Simulation summary

formula & space group & case & theory & remark & result \\
\hline
WV2O5N & Pc & far pair & HSEsol & - & DOS within ~0.4 eV of E$_{F}$ 0.022 states/eV per atom; DOS spin polarization near E$_{F}$ 99.91 %; total spin moment per cell 6 μ_B; maximum local spin moment 1.436 μ_B \\
SiSb4Te7 & P-3m1 & - & hybrid DFT (HSE06) & - & computed widest band gap in the vicinity of the Fermi level 0.531 eV; computed E$_{LUMO}$ − E$_{HOMO}$ 0.531 eV \\
CuAuBa$_{2}$ (110) & Fm$\bar{3}$m, #225 & 5.5 Å thick & DFT (r2SCAN) & doubtful & DOS within ~0.2 eV of E$_{F}$ 0.950 states/eV per atom \\
VCsCl$_{6}$ (010) & C2/m, #12 & 17.2 Å thick & MS0 & - & ionization potential 7.45 eV \\
ordered GaP$_{0.25}$As$_{0.25}$Sb$_{0.5}$ & R3m, #160 & neutral antisite arsenic on the gallium sublattice (next to 3 P and 1 Sb), vs. pure elements, 32 atoms/cell & DFT-PBEsol & - & E$_{f}$ 1.57 eV \\
OsNaKCl$_{6}$ & P312, #149 & zinc atom occupying a sodium lattice site, substituted fraction x = 1/6 & r2SCAN+rVV10 & - & total spin moment per cell 11 μ_B; maximum local spin moment 1.334 μ_B \\
palmierite-type Nb$_{2}$Ba$_{3}$O$_{8}$ & R$\bar{3}$m, #166 & lutetium atom occupying a barium lattice site (6-fold site), substituted fraction x = 1/12 & r2SCAN+D3(BJ) & doubtful & total spin moment per cell 0.001 μ_B; maximum local spin moment 0.000 μ_B \\
Nb$_{3}$C$_{2}$ (0001) & R$\bar{3}$c, #167 & 15.0 Å thick & DFT (r2SCAN) & - & mean nearest-neighbour distance 2.133 angstrom; z$_{max}$ − z$_{min}$ of the slab's atomic positions 14.18 angstrom; minimum interatomic distance 2.031 angstrom \\
Pd$_{4}$Sr$_{3}$Sb$_{4}$ & Immm, #71 & neutral antimony vacancy (5-fold site), simulation box of 33 atoms & DFT-PBEsol & - & DOS within ~0.4 eV of E$_{F}$ 0.498 states/eV per atom \\
ZnAgZr$_{4}$ & P4/mmm, #123 & - & BEEF-vdW & - & DOS within ~0.4 eV of E$_{F}$ 0.819 states/eV per atom \\
TaWMo3N5 & P3m1 & Nb substituting for W, 1 in 4 & DFT (r2SCAN) & doubtful: the cell isn't fully relaxed & DOS within ~0.4 eV of E$_{F}$ 0.472 states/eV per atom \\
In2NP & Cm & neutral In vacancy (site 1 of 6), 36-atom cell & DFT (r2SCAN) & - & average outward displacement of the defect's nearest neighbors -0.314 angstrom; largest displacement magnitude among host-lattice atoms 0.733 angstrom \\